DFT results

| Crystal | System | Functional | Remark | Result |
|---|---|---|---|---|
| bare W(110) | tetrakis(dimethylamido)hafnium adsorbed on a full inhibitor layer of benzoic acid (bound by PhCOOH → C7H5O2* + ½ H2; 2.0 per nm²), less one molecule per cell,, 1.48 nm² cell | transition-state theory on rev-vdW-DF2//r2SCAN+rVV10 | not checked against measurements; with estimated vibrations | activation energy for molecular desorption from the Arrhenius equation at 250 °C 1.74 eV; log10 of the molecular desorption rate constant in s⁻¹ at 150 °C 2.9; log10 of the molecular desorption rate constant in s⁻¹ at 250 °C 6.9; log10 of the molecular desorption rate constant in s⁻¹ at 350 °C 9.6 |
| TiN(111) slab with F adatoms filling all the positions that would continue the N sublattice | tetrakis(ethylmethylamido)hafnium adsorbed, 0.93 nm² of surface per supercell | transition-state theory on rev-vdW-DF2//r2SCAN+rVV10 | not checked against measurements; crowded by its periodic images | activation energy for molecular desorption from the Arrhenius equation at 250 °C 0.73 eV; log10 of the molecular desorption rate constant in s⁻¹ at 150 °C 10.7; log10 of the molecular desorption rate constant in s⁻¹ at 250 °C 12.4 |
| OH-covered m-HfO2(-111) (terminal hydroxyls: 2.3 nm⁻², bridging hydroxyls: 2.3 nm⁻²) | bis(ethylcyclopentadienyl)ruthenium adsorbed on a full inhibitor layer of (dimethylamino)trimethylsilane (bound by SiMe3(NMe2) + H* → SiC3H9* + C2H7N; 3.1 per nm²), less one molecule per cell,, 1.31 nm² of surface per supercell | transition-state theory on HSE06-D3(BJ)//r2SCAN+rVV10 | not checked against measurements; the reference layer relaxed to a lower form; with estimated vibrations | activation energy for molecular desorption from the Arrhenius equation at 250 °C 0.69 eV; log10 of the molecular desorption rate constant in s⁻¹ at 150 °C 10.0; log10 of the molecular desorption rate constant in s⁻¹ at 250 °C 11.6; log10 of the molecular desorption rate constant in s⁻¹ at 350 °C 12.7 |
| clean (0001) facet of Ru | bis(ethylcyclopentadienyl)ruthenium adsorbed on a full inhibitor layer of benzenethiol (bound by PhSH → C6H5S* + ½ H2; 1.9 per nm²), less one molecule per cell,, 1.57 nm² of surface per supercell | transition-state theory on rev-vdW-DF2//r2SCAN+rVV10 | not checked against measurements; the inhibitors move aside, over an unknown barrier; with estimated vibrations | activation energy for molecular desorption from the Arrhenius equation at 250 °C 2.07 eV; log10 of the molecular desorption rate constant in s⁻¹ at 150 °C -6.2; log10 of the molecular desorption rate constant in s⁻¹ at 250 °C -1.4; log10 of the molecular desorption rate constant in s⁻¹ at 350 °C 1.7 |